Simulation summary

We ran HSE06 hybrid DFT on the (H_i + Ge_Al) complex in AlN (charge +1, spin 1/2, about Cs symmetry, nucleus: H with 3 Al at 1.93 to 1.99 Å and 3 N at 2.10 to 2.16 Å, part of the defect and with the most spin) (remark: this charge is never the stable one) and found that its ¹H A-tensor principal component of least magnitude is 1169 MHz, its ¹H principal hyperfine coupling constant (intermediate in magnitude) is 1172 MHz and its strongest principal component of the ¹H hyperfine interaction is 1172 MHz. When O vacancy with added Cl near the amorphous HfO2/amorphous SiO2 interface (depth in a-HfO2 = 2.7 Å, relative to interface 1) is calculated with r2SCAN meta-GGA (remark: one site in one model; one charge is only metastable; the glass itself may hold the carrier; the same calculation in HSE06 missed its lab check), the thermodynamic charge-state transition energy (+2/+1) measured from the valence band top of amorphous HfO2 is -0.11 eV.